{"compound": "HfAg3", "space_group": "Pmmn", "method": "DFT-r2SCAN", "net transport spin polarization along the majority-spin direction [%]": 0.00, "smallest principal plasma frequency [eV]": 3.45, "intraband plasma frequency maximised over crystal directions [eV]": 5.05, "resistivity–MFP product [10⁻¹⁶ Ω m²]": 14.6, "ρλ figure of merit along the optimum axis [10⁻¹⁶ Ω m²]": 9.7, "highest ρλ among the transport axes [10⁻¹⁶ Ω m²]": 20.8}